First-principles data

GaN(10-10), with one F on each top Ga and one H on each top N, N atom (in C8H25HfN4; bonded to H, 2 C and Hf; donating an H bond to N) of reacted Hf(NMe2)4 (turned into C8H25HfN4 (with H from the slab, on F)), coverage 1.01 × 10¹⁴ cm⁻² | r2SCAN ΔSCF on r2SCAN+rVV10 geometries (remark: its lab check passed, but had no case like this; other products may be lower) | N 1s BE (vs. E_vac of the adsorbate-free surface, one-point calibration to experiment): 405.40 eV | N 1s chemical shift referenced to the substrate's own N 1s line: 1.68 eV | initial-state contribution to the substrate-referenced nitrogen 1s binding-energy shift: 0.05 eV | final-state term of ΔE_B(N 1s) relative to the substrate peak: 1.63 eV
bare AlN (10-10) substrate, surface N atom (bonded to 2 Al, and to C of the adsorbate; 0.1 Å above the adsorbate-free surface's top heavy atom) beside intact adsorbed W(CO)6, coverage 1.08 × 10¹⁴ cm⁻² | PBEsol ΔSCF on r2SCAN+rVV10 geometries (remark: its lab check passed, but had no case like this; at best metastable, as a reacted form is lower; a bond of the surface opens) | N 1s BE (vs. E_vac of the adsorbate-free surface, one-point calibration to experiment): 401.74 eV | N 1s chemical shift referenced to the substrate's own N 1s line: 0.38 eV
β-Si3N4(0001) surface with 6.0 OH and 6.0 NH groups per nm², surface N atom (bonded to 2 H and 2 Si; donating 2 H bonds to O; 1.3 Å below the adsorbate-free surface's top heavy atom) beside intact adsorbed AlCl3, coverage 0.67 × 10¹⁴ cm⁻² | HSE06 ΔSCF on r2SCAN+rVV10 geometries (remark: its lab check passed, but had no case like this; the surface is metastable, as it has a lower form; a bond of the surface opens) | N 1s BE (vs. E_vac of the adsorbate-free surface, one-point calibration to experiment): 405.70 eV | N 1s chemical shift referenced to the substrate's own N 1s line: 2.80 eV
clean (-111) face of HfO2 in the monoclinic phase, N atom (bonded to 2 C and Zr, and to Hf of the surface; N-C 1.46 to 1.47 Å, N-Zr 2.30 Å, N-surface Hf 2.30 Å) of intact adsorbed ZrCp(NMe2)3, coverage 0.76 × 10¹⁴ cm⁻² | r2SCAN ΔSCF on r2SCAN+rVV10 geometries (remark: its lab check passed, but had no case like this) | N 1s BE (vs. E_vac of the adsorbate-free surface, one-point calibration to experiment): 402.89 eV
hydroxylated monoclinic ZrO2(001), with 7.5 bridging OH per nm², N atom (in C8H24N4Ta; bonded to 2 C and Ta; one of 2 alike) of the adsorbed product of the step O-H* + Ta(NMe2)5 → O-Ta(NMe2)4* + HNMe2, coverage 0.93 per nm² | r2SCAN ΔSCF on r2SCAN+rVV10 geometries (remark: its lab check passed, but had no case like this; the product may have lower forms) | N 1s BE (vs. E_vac of the adsorbate-free surface, one-point calibration to experiment): 402.75 eV
am-Al2O3 with a surface OH concentration of 7.2 per nm², N atom (bonded to 2 H and C, and to Al of the surface; donating an H bond to O) of intact adsorbed (3-aminopropyl)triethoxysilane, coverage 0.45 × 10¹⁴ cm⁻² | HSE06 ΔSCF on r2SCAN+rVV10 geometries (remark: its lab check passed, but had no case like this; one small patch, and a learned potential made the glass; the surface is metastable, as it has a lower form) | N 1s BE (vs. E_vac of the adsorbate-free surface, one-point calibration to experiment): 405.30 eV
α-cristobalite SiO2(101) with 4.9 single silanols per nm², N atom (in C2H7NOSb; bonded to 2 C and Sb; accepting an H bond from O) of the adsorbed product of the step O-Sb(NMe2)2* + H2O → O-Sb(NMe2)(OH)* + HNMe2 (earlier: Sb(NMe2)3 binds at O-H and loses NMe2 as HNMe2), coverage 0.61 per nm² | r2SCAN ΔSCF on r2SCAN+rVV10 geometries (remark: its lab check passed, but had no case like this; the product may have lower forms; less sure, as electrons probably drifted into a level that the hole pulls down) | N 1s BE (vs. E_vac of the adsorbate-free surface, one-point calibration to experiment): 404.58 eV
dimerized Si(100) (2×1) with a monolayer of F, one on each dimer atom, N atom (bonded to 2 C and Zr; one of 2 alike) of intact adsorbed ZrCp(NMe2)3, coverage 0.85 × 10¹⁴ cm⁻² | PBEsol ΔSCF on r2SCAN+rVV10 geometries (remark: its lab check passed, but had no case like this; at best metastable, as a reacted form is lower) | N 1s BE (vs. E_vac of the adsorbate-free surface, one-point calibration to experiment): 403.61 eV
TiN(111), with a full layer of NH in the places of the next N, N atom (bonded to 2 H, and to Ti of the surface) of intact adsorbed NH2, coverage 1.08 per nm² | PBEsol ΔSCF on r2SCAN+rVV10 geometries (remark: its lab check passed, but had no case like this; an idealized termination; at best metastable, as a reacted form is lower; a bond of the surface opens; the hole is probably overscreened in this small cell) | N 1s BE (vs. E_F, one-point calibration to experiment): 398.76 eV | N 1s chemical shift referenced to the substrate's own N 1s line: 1.33 eV